Simulation summary

At the HSE level, V₂Ti (space group Cmmm, No. 65) shows a volume of 14 Å³ per atom.

According to MACE-MPA-0 (machine-learned potential), SrSiTeO₆ (space group P6̄c2, No. 188) has a formation energy of -2.3 eV per atom.

According to LDA, Au₇Si (space group Fm3̄m, No. 225) has a density of states within about 0.2 eV of the Fermi level of 0.298 states/eV per atom.

At the optB88-vdW level, Al₃Ni₂Mo (space group P4/mmm, No. 123) shows a formation energy of -0.5 eV per atom.